Computed values

| formula | symmetry | case | method | remark | result |
|---|---|---|---|---|---|
| trigonal ordered Ta$_{1.5}$Nb$_{0.5}$VN$_{3}$ | P321, no. 150 | - | DFT (PBEsol) | - | atomic volume 11 Å^3/atom |
| monoclinic YIn$_{3}$O$_{6}$ | Pm, no. 6 | - | revPBE | doubtful: it includes the strain energy of another functional's geometry | Y$_{2}$O$_{3}$–In$_{2}$O$_{3}$ mixing energy (P21/m endmembers as reference) 0.417 meV per atom |
| monoclinic Ga$_{2}$GeSiO$_{7}$ | Cm, no. 8 | - | r2SCAN meta-GGA | - | density 4.831 g cm⁻³; average nearest-neighbour interatomic distance 1.710 Å; unit-cell edge length a 6.455 Å; b lattice parameter 8.028 Å; unit-cell edge length c 4.931 Å; β angle of the conventional unit cell 108.7 deg |
| NbWS3Se | Cm | sheet, 2 layers | DFT-LDA | - | electronic density of states near the Fermi level (within about 0.2 eV) 0.509 states/eV per atom |